Simulation summary

ordered ReS1.5Se0.5, sheet, lattice fixed to that of W2S3Se
functional: rSCAN
DOS within ~0.2 eV of E<sub>F</sub>: 0.344 states/eV per atom

B2 CdY in Pm-3m
functional: r2SCAN meta-GGA
DOS within ~0.2 eV of E<sub>F</sub>: 0.855 states/eV per atom
avg. Fermi velocity v<sub>F</sub>: 4.292 10⁵ m/s

ordered Ta<sub>0.5</sub>Nb<sub>1.5</sub>Mo in P-3m1, trigonal, sheared by +0.75% between the [0001] and [1-100] axes
functional: DFT (PBEsol)
DOS within ~0.2 eV of E<sub>F</sub>: 0.847 states/eV per atom
energy difference ΔE with respect to the unstrained lattice: 0.188 meV atom⁻¹
stress in shear: 0.490 GPa

Ti<sub>4</sub>TaC<sub>5</sub> in I4/mmm, tetragonal, constrained to the Zr<sub>4</sub>TaC<sub>5</sub> lattice
functional: MS2
DOS within ~0.2 eV of E<sub>F</sub>: 0.225 states/eV per atom

RuCoNiSi<sub>6</sub> in P3m1, trigonal, under biaxial strain of +3% in the (0001) plane
functional: DFT (PBE)
DOS within ~0.2 eV of E<sub>F</sub>: 0.375 states/eV per atom

Pb<sub>3</sub>C<sub>2</sub>Ge in I-4m2, tetragonal
functional: r2SCAN meta-GGA
remark: doubtful
DOS within ~0.2 eV of E<sub>F</sub>: 0.411 states/eV per atom

TiMoSe<sub>2</sub>S<sub>2</sub> in P-6m2, hexagonal, under biaxial strain of -1% in the (0001) plane
functional: PBE+D3(BJ)
DOS within ~0.2 eV of E<sub>F</sub>: 0.238 states/eV per atom
energy difference ΔE with respect to the unstrained lattice: 2.524 meV atom⁻¹
⟨σ<sub>∥</sub>⟩ (tension positive): -1.836 GPa

Cu<sub>2</sub>Al<sub>3</sub> in Immm, orthorhombic
functional: MS2
DOS within ~0.2 eV of E<sub>F</sub>: 0.346 states/eV per atom

H<sub>2</sub>TaNbS<sub>6</sub> in R3, rhombohedral
functional: LAK
DOS within ~0.2 eV of E<sub>F</sub>: 0.179 states/eV per atom

PtCo<sub>3</sub>Ge<sub>2</sub>Si<sub>2</sub> in Pm, monoclinic, P = 3 GPa
functional: rev-vdW-DF2
remark: doubtful: the average over energy may be far from the value at the Fermi level itself, and can even change the other way
DOS within ~0.2 eV of E<sub>F</sub>: 0.451 states/eV per atom

TiAuCu<sub>2</sub> in P4/mmm, tetragonal, under biaxial strain of -2% in the (001) plane
functional: DFT (PBEsol)
DOS within ~0.2 eV of E<sub>F</sub>: 0.778 states/eV per atom
spin polarization near the Fermi level: 21.61 %
largest on-site spin moment: 0.365 μ_B
energy difference ΔE with respect to the unstrained lattice: 4.847 meV atom⁻¹
⟨σ<sub>∥</sub>⟩ (tension positive): -2.401 GPa

PbSiAs<sub>2</sub> in R3m, rhombohedral, constrained to the PbSiSb<sub>2</sub> lattice
functional: revTPSS
DOS within ~0.2 eV of E<sub>F</sub>: 0.539 states/eV per atom
avg. Fermi velocity v<sub>F</sub>: 6.258 10⁵ m/s